Calculated properties

Within DFT (r2SCAN), Cl_O in amorphous In-Zn oxide (In:Zn = 2:1) (at an O site originally bonded to In at 2.07 Å, In at 2.15 Å, In at 2.23 Å, In at 2.52 Å) (remark: a learned potential made the glass; not checked against measurements; one site in one model; includes a lasting rearrangement of the glass) is found to have a reaction energy of filling the O vacancy (negative if favourable) (from ½Cl2, charge 0 when empty and +1 when filled, Fermi level at the conduction band minimum) of -2.32 eV and a reaction energy of filling the O vacancy (negative if favourable) (from ½Cl2, charge +2 when empty and +1 when filled, Fermi level at the conduction band minimum) of -2.23 eV.
Within DFT (PBEsol), the band of the free N-H stretch of weakly hydrogen-bonded NH2 bonded to Si (one mode per cell) at the reacting site after the step N-HfCl3* + NH3 → N-HfCl2(NH2)* + HCl (earlier: HfCl4 binds at N-H and loses Cl as HCl) on β-Si$_3$N$_4$(0001) with 6.0 NH$_2$/nm² and 6.0 NH/nm² (1.5 nm² cell) (remark: the product may have lower forms) is found to have a mean length of the stretching bonds of 1.022 Å.
Within r2SCAN+rVV10 on rev-vdW-DF2 geometries, an ordered monolayer of the thiol C11H24OS (R-SH → RS* + H*, R = 11-hydroxyundecyl, H* on a surface anion) on bare m-HfO$_2$($\bar{1}$11) surface (2.29 molecules per nm², 1 per cell) (remark: this kind of calculation missed its lab check; such changes were mostly too negative) is found to have a change in work function on coating (the step in the vacuum level, with no band bending) of -1.37 eV.
the first transition state in the aqueous oxidation of the In-P bond of In(OH)2(H2O)-PH2 (a cluster model of InP) by HO2⁻ (3 further explicit waters, etchant at 1 mol/L, multistep oxidation; at this point: P-O forms, O-O breaks and 2 H transfers) was studied in B3LYP-D4/C-PCM, where its In-P distance (bond to the leaving group) equals 2.540 Å and its magnitude of the imaginary frequency equals 521 cm-1.
Within r2SCAN+rVV10, a single Co adatom at an A step (with a square microfacet) of Cu(111) is found to have an energy at the step's foot relative to the terrace of -0.767 eV.
gaseous Al2(C4H7O3)2(Me)4 in the saturated vapor over solid Al2(C4H7O3)2(Me)4 (C4H7O3 has SMILES COC(=O)C(C)[O-]) (molecular crystal, space group P21/c, 2 formula units per primitive cell, hypothetical packing copied from the Ga analogue) was studied in r2SCAN+rVV10//rev-vdW-DF2 (remark: the same calculation in rev-vdW-DF2 missed its lab check on differences between like compounds; melting and decomposition are ignored), where its mole fraction (at the temperature where the vapor pressure is 1 Torr) equals 0.95.
Within rev-vdW-DF2, ZrCp2 adsorbed on Si-terminated ZrSi2(021) (axes c < a < b) is found to have a shortest bond from adsorbate Zr to surface Si of 2.74 Å, a shortest bond from adsorbate Zr to surface Zr of 3.55 Å, a longest Zr-C bond length within the adsorbate of 2.57 Å and a longest C-C bond length within the adsorbate of 1.43 Å.
An O atom (bonded to 2 In and 1 Zn; to 2 In, 1 Ga and 1 Zn without the defect; 3.66 Å from the defect) at interstitial H (charge -1; as a hydroxyl; nearest metals Ga at 2.4 Å, In at 2.6 Å, Ga at 2.7 Å, Zn at 2.8 Å and In at 3.3 Å) in InGaZnO$_4$ in the amorphous state was studied in DFT (r2SCAN) (remark: not checked against measurements; a learned potential made the glass; it may ionize in a larger cell; metals trap two of the electrons, and in HSE06 such forms are almost never as stable as charge +1; without the cell's charged background, about 0.2 eV higher per unit of positive charge; with the core hole its sign may differ), where its initial-state O 1s binding-energy shift (relative to its element's mean in the defect-free film) equals -0.29 eV and its initial-state O 1s binding-energy shift (relative to the same atom without the defect) equals -0.28 eV.